Relaxed structures from a DFT study of Ni at the Σ7 (111) twist grain boundary in fcc Cu

They can include metastable forms and reference structures, such as a clean host or a free molecule. Learned potentials proposed many of the starting structures, and made any amorphous part.

A periodic cell (Cu272Ni), relaxed in r2SCAN with the first 42 atoms held:
273
Lattice="10.0342 5.7932 0 -10.0342 5.7932 0 0.9193 1.8469 27.0566" pbc="T T T"
Cu -2.649 2.04 0.041
Cu -4.966 2.892 0.038
Cu 1.723 2.892 0.038
Cu -0.711 3.716 0.015
Cu 5.978 3.716 0.015
Cu -7.898 6.226 0.034
Cu -1.209 6.226 0.034
Cu 5.481 6.226 0.034
Cu -5.994 7.833 0.041
Cu 0.696 7.833 0.041
Cu -1.621 8.685 0.038
Cu 2.634 9.509 0.015
Cu -0.296 1.278 0.087
Cu -3.052 4.601 0.088
Cu 3.637 4.601 0.088
Cu -5.489 5.315 0.107
Cu 1.201 5.315 0.107
Cu 7.89 5.315 0.107
Cu -3.64 7.071 0.087
Cu 3.049 7.071 0.087
Cu 0.293 10.394 0.088
Cu 1.228 2.668 24.914
Cu -2.705 5.989 24.91
Cu 3.984 5.988 24.91
Cu -4.551 7.746 24.891
Cu 2.138 7.746 24.891
Cu 8.828 7.746 24.891
Cu -2.117 8.461 24.914
Cu 4.572 8.461 24.914
Cu 0.64 11.782 24.91
Cu 3.565 3.552 24.982
Cu -0.69 4.374 24.962
Cu -5.063 5.232 24.956
Cu 1.626 5.232 24.956
Cu -6.964 6.836 24.963
Cu -0.274 6.836 24.963
Cu 6.415 6.836 24.963
Cu 0.22 9.345 24.982
Cu 6.91 9.345 24.982
Cu -4.034 10.167 24.962
Cu 2.655 10.167 24.962
Cu -1.718 11.024 24.956
Cu 2.632 1.786 2.12
Cu 0.25 2.631 2.113
Cu -2.139 3.435 2.11
Cu 4.551 3.435 2.11
Cu -4.522 4.265 2.136
Cu 2.167 4.265 2.136
Cu -6.94 5.097 2.116
Cu -0.25 5.097 2.116
Cu 6.439 5.097 2.117
Cu -9.316 5.942 2.131
Cu -2.627 5.942 2.132
Cu 4.063 5.942 2.131
Cu -5.022 6.75 2.134
Cu 1.668 6.75 2.135
Cu 8.357 6.75 2.134
Cu -0.712 7.579 2.121
Cu 5.977 7.579 2.121
Cu -3.094 8.424 2.113
Cu 3.595 8.424 2.112
Cu 1.206 9.227 2.11
Cu -1.177 10.058 2.136
Cu 1.198 1.515 4.185
Cu -1.189 2.338 4.183
Cu -3.576 3.162 4.187
Cu 3.114 3.161 4.186
Cu -5.97 3.995 4.185
Cu 0.72 3.995 4.185
Cu -1.672 4.819 4.183
Cu 5.017 4.819 4.182
Cu -4.058 5.648 4.192
Cu 2.632 5.648 4.192
Cu 9.321 5.648 4.193
Cu -6.45 6.473 4.186
Cu 0.239 6.473 4.188
Cu 6.929 6.473 4.188
Cu -2.147 7.308 4.186
Cu 4.543 7.308 4.185
Cu -4.533 8.131 4.183
Cu 2.156 8.131 4.184
Cu -0.231 8.954 4.187
Cu -2.624 9.788 4.185
Cu 1.672 10.611 4.182
Cu -0.238 1.233 6.25
Cu 1.673 2.886 6.249
Cu -0.717 3.715 6.248
Cu 3.584 4.54 6.25
Cu -7.884 6.196 6.246
Cu -1.195 6.197 6.249
Cu 5.495 6.197 6.247
Cu -3.582 7.026 6.249
Cu 3.107 7.026 6.25
Cu -4.062 9.508 6.248
Cu 2.627 9.508 6.249
Cu -3.106 4.54 6.25
Cu -5.494 5.369 6.252
Cu 1.196 5.369 6.252
Cu 7.886 5.369 6.253
Cu -5.971 7.85 6.25
Cu 0.718 7.85 6.253
Cu 7.408 7.851 6.252
Cu -1.671 8.679 6.251
Cu 5.018 8.68 6.25
Cu 0.239 10.333 6.251
Cu 0.232 2.612 8.313
Cu -2.155 3.436 8.317
Cu 4.535 3.434 8.316
Cu -4.542 4.258 8.314
Cu 2.148 4.258 8.314
Cu -6.928 5.092 8.312
Cu -0.238 5.093 8.313
Cu 6.452 5.092 8.312
Cu -2.631 5.918 8.308
Cu 4.059 5.917 8.307
Cu -5.016 6.747 8.316
Cu 1.673 6.746 8.318
Cu 8.364 6.747 8.317
Cu -7.408 7.57 8.312
Cu -0.719 7.57 8.318
Cu 5.971 7.57 8.314
Cu -3.112 8.404 8.313
Cu 3.576 8.404 8.313
Cu 1.189 9.227 8.318
Cu -1.196 10.05 8.316
Cu 0.715 11.711 8.306
Cu 1.179 1.508 10.362
Cu -1.204 2.338 10.388
Cu -3.593 3.14 10.386
Cu 3.097 3.14 10.385
Cu 0.714 3.987 10.379
Cu -1.665 4.819 10.368
Cu 5.024 4.815 10.364
Cu -4.062 5.623 10.368
Cu 2.628 5.622 10.368
Cu -6.437 6.468 10.38
Cu 0.252 6.468 10.387
Cu 6.943 6.467 10.382
Cu -2.166 7.302 10.368
Cu 4.523 7.3 10.362
Cu -4.548 8.131 10.389
Cu 2.138 8.129 10.392
Cu -0.25 8.933 10.393
Cu -2.63 9.777 10.381
Cu 4.057 9.778 10.378
Cu 1.677 10.608 10.366
Cu -0.716 11.416 10.368
Cu -3.048 4.493 12.411
Cu 3.643 4.495 12.412
Cu -7.887 6.252 12.39
Cu -1.199 6.258 12.402
Cu 5.491 6.252 12.389
Cu -3.637 6.964 12.409
Cu 3.053 6.965 12.409
Cu 9.746 6.965 12.409
Cu 0.298 10.286 12.417
Cu 1.622 2.882 12.461
Cu -0.694 3.734 12.456
Cu -5.479 5.339 12.464
Cu 1.212 5.341 12.467
Cu 7.901 5.341 12.464
Cu 7.404 7.849 12.482
Cu -5.977 7.851 12.482
Cu 0.705 7.853 12.494
Cu -1.72 8.676 12.479
Cu 4.967 8.673 12.46
Cu -4.038 9.528 12.457
Cu 2.65 9.525 12.459
Cu 0.276 1.632 14.646
Cu 2.636 2.389 14.599
Cu -1.737 3.253 14.591
Cu 0.695 4.072 14.573
Cu -3.652 4.955 14.639
Cu 3.031 4.957 14.639
Cu -5.494 6.58 14.591
Cu 1.179 6.585 14.593
Cu 7.884 6.579 14.591
Cu -3.051 7.43 14.638
Cu 3.622 7.428 14.644
Ni -0.707 8.184 14.604
Cu 5.982 8.183 14.598
Cu -5.08 9.04 14.591
Cu 1.596 9.037 14.592
Cu -2.637 9.856 14.572
Cu 4.04 9.863 14.572
Cu -0.312 10.733 14.643
Cu -1.216 5.683 14.672
Cu 5.473 5.666 14.662
Cu 2.12 11.459 14.663
Cu -0.264 2.992 16.669
Cu 2.126 3.794 16.666
Cu -2.181 4.625 16.693
Cu 4.508 4.625 16.691
Cu -6.453 5.458 16.672
Cu 0.238 5.456 16.676
Cu 6.928 5.455 16.672
Cu -4.074 6.303 16.684
Cu 2.611 6.302 16.685
Cu 9.304 6.299 16.686
Cu -8.371 7.109 16.691
Cu -1.676 7.116 16.683
Cu 5.009 7.11 16.69
Cu -5.99 7.94 16.678
Cu 0.695 7.94 16.672
Cu 7.389 7.939 16.677
Cu -3.609 8.784 16.666
Cu 3.079 8.786 16.667
Cu -1.216 9.58 16.657
Cu 5.471 9.589 16.665
Cu 1.164 10.417 16.693
Cu 1.175 2.706 18.74
Cu -3.127 3.529 18.746
Cu 3.562 3.529 18.747
Cu -0.733 4.362 18.743
Cu 5.956 4.361 18.741
Cu -5.029 5.188 18.74
Cu 1.66 5.188 18.742
Cu -2.643 6.016 18.746
Cu 4.044 6.016 18.748
Cu -6.943 6.841 18.747
Cu -0.254 6.841 18.745
Cu 6.436 6.84 18.745
Cu -4.556 7.675 18.741
Cu 2.132 7.676 18.74
Cu 8.822 7.674 18.742
Cu -2.17 8.499 18.737
Cu 4.52 8.5 18.738
Cu 0.217 9.322 18.745
Cu 2.612 10.156 18.742
Cu -1.685 10.978 18.738
Cu 0.7 11.807 18.749
Cu -1.693 3.258 20.81
Cu 0.702 4.091 20.807
Cu -3.601 4.914 20.813
Cu 3.088 4.915 20.813
Cu -1.214 5.738 20.811
Cu 5.475 5.738 20.81
Cu -5.516 6.573 20.806
Cu 1.172 6.573 20.807
Cu 7.862 6.572 20.806
Cu -3.126 7.398 20.803
Cu 3.563 7.399 20.803
Cu 10.253 7.398 20.803
Cu -7.43 8.226 20.812
Cu -0.741 8.226 20.811
Cu 5.949 8.226 20.811
Cu -5.038 9.051 20.81
Cu 1.652 9.052 20.81
Cu -2.644 9.884 20.805
Cu 4.046 9.884 20.806
Cu -0.256 10.707 20.813
Cu 2.131 11.532 20.811
Cu -0.245 2.996 22.861
Cu 2.137 3.826 22.888
Cu -2.163 4.629 22.885
Cu 4.527 4.629 22.885
Cu 0.219 5.475 22.876
Cu 6.908 5.474 22.875
Cu -4.09 6.304 22.862
Cu 2.599 6.304 22.863
Cu -8.384 7.113 22.867
Cu -1.695 7.113 22.867
Cu 4.995 7.112 22.867
Cu -6.008 7.957 22.88
Cu 0.681 7.957 22.88
Cu 7.371 7.957 22.88
Cu -3.59 8.789 22.861
Cu 3.099 8.79 22.861
Cu -1.208 9.619 22.887
Cu 5.481 9.619 22.887
Cu 1.182 10.423 22.885
Cu 3.564 11.268 22.875
Cu -0.745 12.097 22.863

A periodic cell (Cu272Ni), relaxed in r2SCAN with the first 42 atoms held:
273
Lattice="10.0342 5.7932 0 -10.0342 5.7932 0 0.9193 1.8469 27.0566" pbc="T T T"
Cu -2.649 2.04 0.041
Cu -4.966 2.892 0.038
Cu 1.723 2.892 0.038
Cu -0.711 3.716 0.015
Cu 5.978 3.716 0.015
Cu -7.898 6.226 0.034
Cu -1.209 6.226 0.034
Cu 5.481 6.226 0.034
Cu -5.994 7.833 0.041
Cu 0.696 7.833 0.041
Cu -1.621 8.685 0.038
Cu 2.634 9.509 0.015
Cu -0.296 1.278 0.087
Cu -3.052 4.601 0.088
Cu 3.637 4.601 0.088
Cu -5.489 5.315 0.107
Cu 1.201 5.315 0.107
Cu 7.89 5.315 0.107
Cu -3.64 7.071 0.087
Cu 3.049 7.071 0.087
Cu 0.293 10.394 0.088
Cu 1.228 2.668 24.914
Cu -2.705 5.989 24.91
Cu 3.984 5.988 24.91
Cu -4.551 7.746 24.891
Cu 2.138 7.746 24.891
Cu 8.828 7.746 24.891
Cu -2.117 8.461 24.914
Cu 4.572 8.461 24.914
Cu 0.64 11.782 24.91
Cu 3.565 3.552 24.982
Cu -0.69 4.374 24.962
Cu -5.063 5.232 24.956
Cu 1.626 5.232 24.956
Cu -6.964 6.836 24.963
Cu -0.274 6.836 24.963
Cu 6.415 6.836 24.963
Cu 0.22 9.345 24.982
Cu 6.91 9.345 24.982
Cu -4.034 10.167 24.962
Cu 2.655 10.167 24.962
Cu -1.718 11.024 24.956
Cu 2.635 1.784 2.121
Cu 0.252 2.629 2.112
Cu -2.137 3.432 2.11
Cu 4.552 3.432 2.11
Cu -4.52 4.263 2.135
Cu 2.169 4.263 2.136
Cu -6.938 5.095 2.116
Cu -0.248 5.095 2.117
Cu 6.441 5.094 2.116
Cu -9.314 5.94 2.131
Cu -2.624 5.94 2.131
Cu 4.065 5.94 2.131
Cu -5.02 6.747 2.134
Cu 1.67 6.747 2.135
Cu 8.359 6.747 2.134
Cu -0.71 7.577 2.121
Cu 5.979 7.577 2.121
Cu -3.093 8.422 2.112
Cu 3.597 8.422 2.112
Cu 1.208 9.225 2.11
Cu -1.175 10.056 2.135
Cu 1.202 1.51 4.185
Cu -1.184 2.333 4.183
Cu -3.572 3.157 4.186
Cu 3.118 3.157 4.187
Cu -5.966 3.991 4.185
Cu 0.724 3.991 4.186
Cu -1.668 4.814 4.182
Cu 5.021 4.814 4.183
Cu -4.054 5.643 4.193
Cu 2.636 5.643 4.193
Cu 9.325 5.644 4.192
Cu -6.446 6.468 4.188
Cu 0.243 6.468 4.188
Cu 6.933 6.468 4.187
Cu -2.143 7.303 4.185
Cu 4.547 7.304 4.185
Cu -4.529 8.126 4.183
Cu 2.16 8.127 4.183
Cu -0.227 8.95 4.187
Cu -2.621 9.784 4.185
Cu 1.677 10.608 4.182
Cu -0.231 1.226 6.249
Cu 1.679 2.879 6.25
Cu -0.712 3.709 6.248
Cu -3.1 4.533 6.25
Cu -7.878 6.19 6.247
Cu -1.189 6.19 6.248
Cu 5.501 6.19 6.247
Cu -3.576 7.019 6.25
Cu 3.113 7.02 6.25
Cu -1.666 8.672 6.25
Cu 5.023 8.673 6.25
Cu -4.056 9.501 6.248
Cu 2.633 9.502 6.248
Cu 0.245 10.326 6.249
Cu 3.59 4.533 6.251
Cu -5.488 5.363 6.253
Cu 1.202 5.362 6.253
Cu 7.891 5.362 6.251
Cu -5.965 7.844 6.251
Cu 0.724 7.844 6.252
Cu 7.414 7.843 6.25
Cu 0.241 2.602 8.312
Cu -2.147 3.425 8.316
Cu 4.543 3.425 8.318
Cu -4.533 4.249 8.315
Cu 2.157 4.248 8.314
Cu -6.92 5.084 8.313
Cu -0.23 5.084 8.311
Cu 6.459 5.084 8.311
Cu -2.624 5.908 8.31
Cu 4.067 5.91 8.308
Cu -5.007 6.738 8.318
Cu 1.682 6.738 8.317
Cu 8.372 6.737 8.315
Cu -7.398 7.56 8.316
Cu -0.711 7.561 8.314
Cu 5.978 7.562 8.313
Cu -3.105 8.395 8.313
Cu 3.585 8.397 8.314
Cu 1.197 9.219 8.316
Cu -1.189 10.042 8.313
Cu 0.723 11.702 8.306
Cu 1.191 1.495 10.363
Cu -1.194 2.326 10.388
Cu -3.583 3.13 10.384
Cu 3.107 3.129 10.387
Cu 0.724 3.976 10.377
Cu -1.657 4.805 10.363
Cu 5.033 4.806 10.366
Cu -4.057 5.612 10.375
Cu 2.639 5.612 10.368
Cu -6.421 6.452 10.389
Cu 0.262 6.459 10.381
Cu 6.952 6.458 10.38
Cu -2.158 7.29 10.364
Cu 4.534 7.293 10.364
Cu -4.537 8.119 10.391
Cu 2.152 8.122 10.39
Cu -0.239 8.925 10.387
Cu -2.622 9.77 10.377
Cu 4.07 9.775 10.384
Cu 1.688 10.598 10.363
Cu -0.706 11.406 10.367
Cu -3.048 4.485 12.406
Cu 3.654 4.477 12.416
Cu -7.858 6.234 12.387
Cu -1.184 6.238 12.388
Cu 5.505 6.244 12.39
Cu -3.63 6.939 12.417
Cu 3.07 6.951 12.41
Cu 9.763 6.95 12.409
Cu 0.312 10.278 12.415
Cu 1.631 2.869 12.458
Cu -0.688 3.721 12.455
Ni -5.463 5.328 12.459
Cu 1.222 5.33 12.465
Cu 7.913 5.33 12.464
Cu -5.963 7.827 12.479
Cu 0.725 7.843 12.481
Cu 7.412 7.842 12.48
Cu -1.716 8.662 12.459
Cu 4.976 8.678 12.459
Cu -4.029 9.51 12.456
Cu 2.668 9.523 12.455
Cu 0.264 1.643 14.647
Cu 2.63 2.393 14.599
Cu -1.747 3.254 14.589
Cu 0.689 4.074 14.571
Cu -3.67 4.961 14.623
Cu 3.026 4.959 14.636
Cu -5.51 6.575 14.574
Cu 1.183 6.58 14.591
Cu 7.871 6.581 14.591
Cu -3.078 7.438 14.646
Cu 3.612 7.438 14.646
Cu -0.714 8.186 14.599
Cu 5.974 8.186 14.598
Cu -5.092 9.045 14.588
Cu 1.6 9.046 14.587
Cu -2.656 9.869 14.572
Cu 4.034 9.875 14.558
Cu -0.32 10.751 14.637
Cu -1.234 5.676 14.666
Cu 5.455 5.675 14.665
Cu 2.109 11.468 14.662
Cu -0.273 2.997 16.67
Cu 2.118 3.798 16.665
Cu -2.194 4.629 16.687
Cu 4.499 4.627 16.692
Cu -6.461 5.461 16.667
Cu 0.228 5.461 16.673
Cu 6.918 5.461 16.674
Cu -4.085 6.305 16.68
Cu 2.606 6.304 16.685
Cu 9.294 6.305 16.687
Cu -8.38 7.114 16.691
Cu -1.689 7.115 16.691
Cu 5 7.114 16.691
Cu -5.996 7.94 16.673
Cu 0.694 7.944 16.677
Cu 7.381 7.944 16.676
Cu -3.617 8.789 16.669
Cu 3.075 8.791 16.665
Cu -1.226 9.593 16.666
Cu 5.463 9.592 16.66
Cu 1.155 10.422 16.691
Cu 1.168 2.71 18.739
Cu -3.134 3.533 18.745
Cu 3.556 3.531 18.746
Cu -0.741 4.366 18.742
Cu 5.95 4.365 18.743
Cu -5.036 5.191 18.737
Cu 1.653 5.19 18.74
Cu -2.652 6.019 18.747
Cu 4.038 6.018 18.749
Cu -6.949 6.843 18.744
Cu -0.26 6.845 18.745
Cu 6.43 6.844 18.746
Cu -4.562 7.678 18.741
Cu 2.128 7.679 18.741
Cu 8.815 7.679 18.741
Cu -2.176 8.503 18.74
Cu 4.514 8.503 18.739
Cu 0.212 9.326 18.746
Cu 2.606 10.159 18.741
Cu -1.691 10.984 18.742
Cu 0.693 11.812 18.75
Cu -1.698 3.261 20.81
Cu 0.696 4.094 20.806
Cu -3.606 4.917 20.812
Cu 3.084 4.916 20.813
Cu -1.219 5.741 20.811
Cu 5.471 5.74 20.811
Cu -5.521 6.575 20.805
Cu 1.168 6.575 20.806
Cu 7.858 6.575 20.807
Cu -3.13 7.401 20.803
Cu 3.56 7.401 20.803
Cu 10.248 7.401 20.803
Cu -7.435 8.228 20.811
Cu -0.745 8.228 20.812
Cu 5.945 8.229 20.812
Cu -5.042 9.053 20.81
Cu 1.648 9.054 20.81
Cu -2.648 9.887 20.807
Cu 4.042 9.887 20.805
Cu -0.261 10.71 20.814
Cu 2.126 11.534 20.81
Cu -0.247 2.997 22.861
Cu 2.135 3.827 22.886
Cu -2.165 4.631 22.884
Cu 4.525 4.63 22.885
Cu 0.216 5.476 22.875
Cu 6.906 5.476 22.876
Cu -4.092 6.305 22.862
Cu 2.597 6.305 22.862
Cu -8.387 7.114 22.867
Cu -1.697 7.114 22.867
Cu 4.992 7.114 22.867
Cu -6.01 7.958 22.88
Cu 0.68 7.958 22.88
Cu 7.369 7.958 22.88
Cu -3.592 8.791 22.861
Cu 3.098 8.791 22.861
Cu -1.21 9.62 22.888
Cu 5.479 9.621 22.887
Cu 1.18 10.423 22.885
Cu 3.561 11.269 22.875
Cu -0.747 12.098 22.863

A periodic cell (Cu272Ni), relaxed in r2SCAN with the first 42 atoms held:
273
Lattice="10.0342 5.7932 0 -10.0342 5.7932 0 0.9193 1.8469 27.0566" pbc="T T T"
Cu -2.649 2.04 0.041
Cu -4.966 2.892 0.038
Cu 1.723 2.892 0.038
Cu -0.711 3.716 0.015
Cu 5.978 3.716 0.015
Cu -7.898 6.226 0.034
Cu -1.209 6.226 0.034
Cu 5.481 6.226 0.034
Cu -5.994 7.833 0.041
Cu 0.696 7.833 0.041
Cu -1.621 8.685 0.038
Cu 2.634 9.509 0.015
Cu -0.296 1.278 0.087
Cu -3.052 4.601 0.088
Cu 3.637 4.601 0.088
Cu -5.489 5.315 0.107
Cu 1.201 5.315 0.107
Cu 7.89 5.315 0.107
Cu -3.64 7.071 0.087
Cu 3.049 7.071 0.087
Cu 0.293 10.394 0.088
Cu 1.228 2.668 24.914
Cu -2.705 5.989 24.91
Cu 3.984 5.988 24.91
Cu -4.551 7.746 24.891
Cu 2.138 7.746 24.891
Cu 8.828 7.746 24.891
Cu -2.117 8.461 24.914
Cu 4.572 8.461 24.914
Cu 0.64 11.782 24.91
Cu 3.565 3.552 24.982
Cu -0.69 4.374 24.962
Cu -5.063 5.232 24.956
Cu 1.626 5.232 24.956
Cu -6.964 6.836 24.963
Cu -0.274 6.836 24.963
Cu 6.415 6.836 24.963
Cu 0.22 9.345 24.982
Cu 6.91 9.345 24.982
Cu -4.034 10.167 24.962
Cu 2.655 10.167 24.962
Cu -1.718 11.024 24.956
Cu 2.634 1.785 2.121
Cu 0.252 2.63 2.112
Cu -2.137 3.434 2.11
Cu 4.552 3.434 2.11
Cu -4.52 4.264 2.136
Cu 2.169 4.264 2.136
Cu -6.938 5.096 2.116
Cu -0.249 5.096 2.116
Cu 6.441 5.096 2.116
Cu -9.314 5.941 2.131
Cu -2.625 5.941 2.131
Cu 4.065 5.941 2.131
Cu -5.02 6.749 2.134
Cu 1.669 6.749 2.134
Cu 8.358 6.749 2.134
Cu -0.711 7.578 2.121
Cu 5.979 7.578 2.121
Cu -3.093 8.424 2.112
Cu 3.596 8.424 2.113
Cu 1.208 9.227 2.11
Cu -1.175 10.057 2.135
Cu 1.201 1.513 4.186
Cu -1.185 2.337 4.183
Cu -3.573 3.159 4.187
Cu 3.117 3.16 4.186
Cu -5.966 3.994 4.186
Cu 0.723 3.994 4.185
Cu -1.669 4.817 4.183
Cu 5.02 4.817 4.182
Cu -4.055 5.646 4.192
Cu 2.635 5.647 4.193
Cu 9.325 5.646 4.192
Cu -6.447 6.471 4.188
Cu 0.242 6.471 4.187
Cu 6.932 6.471 4.187
Cu -2.144 7.306 4.185
Cu 4.546 7.307 4.186
Cu -4.53 8.13 4.183
Cu 2.159 8.13 4.183
Cu -0.228 8.953 4.186
Cu -2.621 9.787 4.185
Cu 1.676 10.611 4.182
Cu -0.233 1.23 6.249
Cu 1.678 2.884 6.25
Cu -0.712 3.713 6.249
Cu 3.589 4.537 6.25
Cu -7.879 6.194 6.248
Cu -1.19 6.194 6.247
Cu 5.5 6.194 6.246
Cu -3.578 7.023 6.248
Cu -1.667 8.677 6.249
Cu -4.057 9.506 6.248
Cu 2.633 9.506 6.25
Cu 0.244 10.331 6.249
Cu -3.101 4.537 6.251
Cu -5.489 5.366 6.254
Cu 1.201 5.367 6.253
Cu 7.891 5.367 6.252
Cu 3.112 7.024 6.251
Cu -5.966 7.848 6.251
Cu 0.723 7.848 6.251
Cu 7.413 7.848 6.251
Cu 5.022 8.677 6.251
Cu 0.239 2.607 8.312
Cu -2.149 3.431 8.317
Cu 4.541 3.431 8.316
Cu -4.536 4.254 8.317
Cu 2.155 4.255 8.314
Cu -6.921 5.089 8.315
Cu -0.232 5.09 8.312
Cu 6.458 5.09 8.311
Cu -2.625 5.914 8.307
Cu 4.066 5.915 8.307
Cu -5.009 6.744 8.316
Cu 1.68 6.744 8.317
Cu 8.37 6.744 8.316
Cu -7.401 7.567 8.314
Cu -0.712 7.567 8.314
Cu 5.978 7.567 8.314
Cu -3.106 8.401 8.312
Cu 3.584 8.402 8.316
Cu 1.196 9.224 8.316
Cu -1.19 10.047 8.313
Cu 0.721 11.707 8.306
Cu 1.188 1.502 10.362
Cu -1.197 2.333 10.389
Cu -3.588 3.136 10.391
Cu 3.104 3.137 10.387
Cu 0.721 3.983 10.377
Cu -1.66 4.811 10.364
Cu 5.031 4.811 10.364
Cu -4.055 5.619 10.37
Cu 2.637 5.62 10.368
Cu -6.427 6.463 10.385
Cu 0.261 6.465 10.381
Cu 6.951 6.464 10.382
Cu -2.158 7.296 10.362
Cu 4.533 7.298 10.365
Cu -4.541 8.126 10.389
Cu 2.149 8.129 10.393
Cu -0.241 8.93 10.387
Cu -2.623 9.776 10.377
Cu 4.066 9.776 10.387
Cu 1.686 10.604 10.367
Cu -0.708 11.412 10.367
Cu -3.035 4.489 12.414
Cu 3.651 4.487 12.414
Cu -7.877 6.249 12.39
Cu -1.185 6.246 12.389
Cu 5.502 6.244 12.388
Cu -3.622 6.957 12.408
Cu 3.064 6.955 12.41
Cu 9.753 6.96 12.408
Cu 0.307 10.284 12.413
Cu 1.63 2.878 12.458
Cu -0.686 3.726 12.455
Cu -5.466 5.328 12.483
Cu 1.22 5.336 12.464
Cu 7.91 5.335 12.466
Cu -5.966 7.843 12.484
Cu 0.722 7.849 12.484
Cu 7.407 7.846 12.484
Cu -1.715 8.67 12.46
Cu 4.965 8.671 12.477
Cu -4.031 9.519 12.457
Cu 2.663 9.527 12.474
Cu 0.274 1.636 14.645
Cu 2.633 2.394 14.599
Cu -1.742 3.251 14.589
Cu 0.692 4.074 14.57
Cu -3.677 4.95 14.633
Cu 3.031 4.965 14.636
Cu -5.514 6.57 14.596
Cu 1.183 6.581 14.591
Cu 7.873 6.582 14.593
Cu -3.079 7.432 14.647
Cu 3.617 7.453 14.641
Cu -0.711 8.188 14.601
Cu 5.973 8.2 14.606
Cu -5.088 9.044 14.591
Cu 1.614 9.043 14.596
Cu -2.654 9.868 14.573
Ni 4.037 9.868 14.583
Cu -0.313 10.75 14.639
Cu -1.238 5.672 14.663
Cu 5.458 5.679 14.665
Cu 2.127 11.455 14.66
Cu -0.269 2.995 16.667
Cu 2.121 3.799 16.663
Cu -2.191 4.627 16.69
Cu 4.501 4.629 16.692
Cu -6.457 5.455 16.666
Cu 0.229 5.461 16.671
Cu 6.919 5.461 16.674
Cu -4.082 6.304 16.685
Cu 2.608 6.308 16.683
Cu 9.297 6.304 16.686
Cu -8.374 7.111 16.689
Cu -1.688 7.113 16.691
Cu 5.001 7.114 16.691
Cu -5.994 7.942 16.678
Cu 0.694 7.944 16.679
Cu 7.383 7.943 16.678
Cu -3.614 8.789 16.67
Cu 3.078 8.794 16.663
Cu -1.225 9.592 16.666
Cu 5.459 9.593 16.66
Cu 1.156 10.421 16.692
Cu 1.171 2.709 18.738
Cu -3.134 3.533 18.744
Cu 3.557 3.531 18.745
Cu -0.738 4.365 18.741
Cu 5.951 4.364 18.744
Cu -5.035 5.19 18.74
Cu 1.655 5.191 18.738
Cu -2.65 6.018 18.748
Cu 4.04 6.018 18.748
Cu -6.948 6.841 18.743
Cu -0.258 6.844 18.746
Cu 6.43 6.844 18.746
Cu -4.561 7.677 18.742
Cu 2.13 7.679 18.74
Cu 8.817 7.678 18.742
Cu -2.174 8.503 18.741
Cu 4.515 8.503 18.739
Cu 0.213 9.325 18.747
Cu 2.607 10.158 18.742
Cu -1.691 10.984 18.741
Cu 0.695 11.811 18.748
Cu -1.697 3.261 20.81
Cu 0.698 4.093 20.805
Cu -3.604 4.916 20.813
Cu 3.085 4.916 20.812
Cu -1.218 5.74 20.81
Cu 5.472 5.74 20.811
Cu -5.52 6.575 20.807
Cu 1.17 6.575 20.806
Cu 7.858 6.575 20.807
Cu -3.129 7.401 20.804
Cu 3.561 7.4 20.803
Cu 10.25 7.4 20.802
Cu -7.433 8.227 20.811
Cu -0.743 8.228 20.812
Cu 5.946 8.228 20.812
Cu -5.041 9.053 20.81
Cu 1.649 9.053 20.81
Cu -2.647 9.887 20.807
Cu 4.043 9.886 20.806
Cu -0.26 10.709 20.814
Cu 2.127 11.533 20.811
Cu -0.247 2.997 22.86
Cu 2.135 3.827 22.887
Cu -2.165 4.63 22.885
Cu 4.525 4.63 22.884
Cu 0.217 5.475 22.875
Cu 6.907 5.476 22.876
Cu -4.092 6.305 22.863
Cu 2.598 6.305 22.862
Cu -8.386 7.113 22.867
Cu -1.696 7.114 22.867
Cu 4.993 7.114 22.867
Cu -6.01 7.958 22.881
Cu 0.68 7.957 22.88
Cu 7.369 7.958 22.881
Cu -3.591 8.79 22.861
Cu 3.098 8.79 22.861
Cu -1.209 9.62 22.887
Cu 5.48 9.62 22.887
Cu 1.18 10.423 22.885
Cu 3.562 11.269 22.875
Cu -0.747 12.099 22.862
